Computed values

crystal; system; method; nearest surface Ir distance from adsorbate C [Å]; nearest surface Ir distance from adsorbate O [Å]; longest C–H bond in the adsorbed species [Å]; C–C bond length in the adsorbate [Å]; d_C–O of the adsorbed species [Å]; d_O–H of the adsorbed species [Å]
CH2CH2OH on F-precovered Ir(111) (11.6 F/nm²); 1.03 nm² cell; rev-vdW-DF2; 2.12; 2.12; 1.13; 1.49; 1.46; 1.00